Simulation summary

HSE06 gives a peroxide O-O bond arising from self-trapping of holes (net charge +2) in InGaZnO₄ glass cooled at 270 K ps⁻¹ (on atoms within a few Å of an O site at the top of the valence band, originally bonded to Zn at 1.84 Å, Ga at 1.89 Å, Zn at 1.92 Å) (remark: a learned potential made the glass; not checked against measurements, and a related check on crystals missed; one site in one model) a (0/+2) thermodynamic transition level below the conduction band edge of 1.65 eV and a (0/+2) thermodynamic transition level above the valence band edge of 0.88 eV.
rev-vdW-DF2 predicts that decomposition of adsorbed W(OH)Cl₄ to adsorbed WCl₄ and adsorbed OH on the W(110) surface has a W–O distance in the transition state, breaking bond of 2.79 Å, a magnitude of the TS imaginary frequency with the slab atoms held fixed of 96 1/cm, a q_Bader(ads) at the TS of -1.58 e and a ZPE difference between transition state and initial state of -0.04 eV.
ωB97M-V without VV10//ωB97X-D3(BJ) predicts that gaseous S2 (name: disulfur) (remark: not checked against measurements) has a static isotropic electronic polarizability α_iso of 6.11 Å^3.
CCSD(T)//ωB97X-D3(BJ) predicts that the gas-phase dissociative ionization e⁻ + BeMe → Be⁺ + CH3 + 2 e⁻ (remark: not checked against measurements) has a 0 K thermochemical limit for the reaction of 11.36 eV.
ωB97M-V//ωB97X-D3(BJ) predicts that the gas-phase dissociative ionization e⁻ + GeCl(OMe) → GeCl⁺ + OCH3 + 2 e⁻ (remark: not checked against measurements) has a 0 K thermochemical limit for the reaction of 11.18 eV.
HSE06 predicts that an indium-on-boron substitution in zinc-blende BP (neutral charge state) (remark: from a small supercell, whose images affect the defect strongly) has a distance between In and its 4 nearest P neighbours of 2.30 Å and an In–P bond-stretching stiffness for each of the 4 P atoms closest to In of 15.1 eV/Å².
ωB97M-V/C-PCM//B3LYP-D4 gives the aqueous reaction CH3C(O)OOH + Ge(OH)3(GeH3) → CH3COOH + Ge(OH)3(OGeH3) (undissociated molecules at 1 mol/L in pure water, no explicit solvent) (remark: checked against only a few measurements) a free energy of reaction ΔGr (T = 25 °C) of -369.0 kJ/mol.
HSE06 (partly with r2SCAN force constants) + T-matrix and Boltzmann transport gives Cu on C's site in 3C-SiC [F-43m] (charge +3, Cu relaxed off the site, like an interstitial beside a vacancy, no free-carrier scattering, 1e20 defects/cm³) (remark: the same calculation in r2SCAN missed its lab check on dopants that give free carriers; the defect's scattering is probably a little low; may not be converged in the phonon mesh; from a small supercell, whose images affect the defect strongly) a lattice contribution to the thermal conductivity at 200 K of 239 W/m-K, a lattice contribution to the thermal conductivity at 400 K of 145 W/m-K and a lattice contribution to the thermal conductivity at 600 K of 108 W/m-K.
PBEsol gives polar orthorhombic (Pca21) ZrO2 with La on 3.12% of the cation sites, Gd on 3.12% of the cation sites and compensating vacancies on 1.56% of the O sites (stress-free, one quasi-random Zr30LaGdO63 cell, uniform polarization reversal with the polar and spacer layers swapping roles) (remark: the same calculation in r2SCAN+rVV10 missed its lab check; real films switch at far lower fields) an intrinsic Ec from the steepest slope of the path (forward) of 7.6 MV/cm and an ideal coercive field from the steepest point of the switching energy profile, backward of 6.4 MV/cm.
PBE0-D3(BJ)//ωB97X-D3(BJ) gives the process WSF(g) + e⁻ → WS(g) + F⁺(g) + 2e⁻ (remark: not checked against measurements; a ground state's spin is unsure) a 0 K thermochemical limit for the reaction of 23.56 eV.
ωB97M-V/SMD//B3LYP-D4 with 12 explicit outer waters predicts that the aqueous equilibrium [Co(H2O)6]²⁺ + NO2⁻ ⇌ [Co(NO2)(H2O)4]⁺ + 2 H2O (ligand, in any protonation state: nitrite) (remark: this method missed its lab check; the method's mean absolute error on like measurements is 1.8 log units) has a log stability constant (log₁₀ K) at 25 °C of 1.7 and a standard Gibbs free energy of reaction at 25 °C of -9.5 kJ/mol.
RPBE//rev-vdW-DF2 predicts that CCHCHC(C)CC adsorbed on Ir(211) (remark: the same calculation in rev-vdW-DF2 missed its lab check) has a formation energy relative to CH₄(g) and H₂(g) of 10.08 eV.
RPBE-D3//r2SCAN+rVV10 gives GeCl₄ on an a-SiO₂ surface with an OH density of 4.1 nm⁻² (molecularly adsorbed at 0.69 per nm²) (remark: the same calculation in r2SCAN+rVV10 missed its lab check; one small patch, and a learned potential made the glass; the surface is metastable, as it has a lower form) an energy of adsorption, negative when adsorption is favorable of -0.61 eV.
PBEsol on r2SCAN geometries gives a copper-on-tungsten substitution in hexagonal WC [P6̄m2, #187] (rich limits from the elemental reference phases or the onset of spontaneous vacancy formation, neglecting secondary compound phases) (remark: not checked against measurements) an E_sol(Cu), W-rich, μ_Cu = E_bulk(Cu) of 4.66 eV and an E_sol(Cu), C-rich, μ_Cu = E_bulk(Cu) of 4.17 eV.
RPBE//rev-vdW-DF2 gives Al(CH₃)Cl₂(ads) → Al(CH₃)Cl(ads) + Cl(ads) on Al-terminated Al₃Ti(110) (remark: this method puts whole depositions too far uphill) a ΔE of reaction with adsorbates at infinite separation of 0.14 eV.
rev-vdW-DF2 predicts that the reaction NH* → H* + N* on Mo/N-terminated β-Mo2N(001) has a N–H distance in the transition state, breaking bond of 1.45 Å, a magnitude of the TS imaginary frequency with the slab atoms held fixed of 1241 1/cm, a q_Bader(ads) at the TS of -1.17 e and a ZPE difference between transition state and initial state of -0.15 eV.
r2SCAN+rVV10 gives the reaction O-H* + Ru(tmm)(CO)3 → O-Ru(CO)3(tmm·H)* (Ru(tmm)(CO)3 = tricarbonyl(trimethylenemethane)ruthenium) at a full inhibitor layer of trimethoxy(propyl)silane (bound by Si(nPr)(OMe)3 + H* → SiC5H13O2* + CH4O; 1.8 per nm²), less one molecule per cell, on TiN(111) with θ(O) = 1 at the next N sites and θ(H) = 1/3 on top of the O (lateral cell area: 1.62 nm²) (remark: not checked against measurements) a reaction energy with the products still adsorbed, referenced to the separated reactants of -0.69 eV.
rev-vdW-DF2 gives a (101)-oriented orthorhombic PtSi surface [Pnma, #62] (outer planes as cut: Si/Si/Si/Pt at depths of 0.0/0.8/1.5/1.6 Å, axes: 5.7 × 3.6 × 6.0 Å) (remark: not checked against measurements) a surface energy σ (at mid-range chemical potentials) of 1.69 J m-2, a surface energy σ (Si-poor limit) of 1.83 J m-2 and a surface energy σ (Si-rich limit) of 1.55 J m-2.
r2SCAN+rVV10 predicts that an isolated Ru adatom on 1 ML pseudomorphic Co/Ru(0001) (remark: this method missed its lab check on metal adatoms; a lower site may have been missed; the adatom is metastable, as it's lower once it enters or rearranges the surface; it's partly embedded in the top layer; functionals disagree on its spin; the added element's arrangement is assumed) has an energy change on adsorbing an isolated atom on the surface (negative if bound) of -5.382 eV.
HISS predicts that N on O's site in amorphous In-Ga oxide (In:Ga = 2:1) (mean over sites) (remark: a learned potential made the glass; not checked against measurements, and a related check on crystals missed; a single hole may be bound too weakly) has a donor ionization energy (0/+1) of 1.12 eV, a (-1/0) thermodynamic transition level below the conduction band edge of 0.86 eV, a (0/+1) thermodynamic transition level above the valence band edge of 2.28 eV and an acceptor ionization energy (-1/0) of 2.55 eV.
ωB97M-V//ωB97X-D3(BJ) gives the gas-phase dissociative electron attachment e⁻ + AlH(NMe3) → Al(NMe3) + H⁻ (remark: not checked against measurements) a 0 K thermochemical limit for the reaction of 2.46 eV.
HSE06 predicts that HfO₂ (Pca2₁) doped with C at 3.12% of the cation sublattice (fully relaxed Hf₃₁CO₆₄ supercell, one special quasi-random structure) has an average clamped static dielectric constant of 20.2, a static dielectric constant for E ∥ a (long axis), clamped cell of 18.1, a static dielectric tensor component ε22 at constant strain of 20.8 and a static k value along the polar c axis at fixed strain of 21.6.
HISS predicts that a near-interface Si DB (three O back bonds) in nitrided SiO₂ on Si(001) (5.9 Å from interface 1 on the amorphous SiO₂ side) (remark: one site in one model; shallow levels aren't counted) has a thermodynamically stable charge state with the Fermi level at the Si valence band maximum of 1 e and a stable charge state at the Si CBM of 0.00 e.
transition-state theory on r2SCAN-D4//PBE0-D3(BJ) gives the gas-phase reaction In(NEtMe)3 + NH3 → In(NH2)(NEtMe)2 + HNEtMe (remark: not checked against measurements; the saddle lies below the separated products; the reactants first form a complex; the barrier from the reactants' complex may be much higher) a log10 of the reaction frequency per molecule (s⁻¹) in 100 Pa of co-reactant at 200 °C of 6.2, a log10 of the reaction frequency per molecule (s⁻¹) in 100 Pa of co-reactant at 300 °C of 5.5 and a log10 of the reaction frequency per molecule (s⁻¹) in 100 Pa of co-reactant at 400 °C of 5.0.